DFT results

[DD-PBE0 on HSE06 geometries] 4H-silicon carbide, vanadium substituting for Si adjacent to S substituting for C, 4H polytype, charge +2, spin 1/2, on the quasi-cubic site of C and the quasi-cubic site of Si, about Cs symmetry, nucleus: Si with 4 C at 1.87 to 1.90 Å, 3.19 Å from the atom with the most spin, mean of 2 alike (remark: the isotropic part lacks core polarization): ²⁹Si isotropic hf coupling (A_xx + A_yy + A_zz)/3 = -7.26 MHz, axial component b of the ²⁹Si hyperfine tensor (A∥ = a + 2b) = -0.57 MHz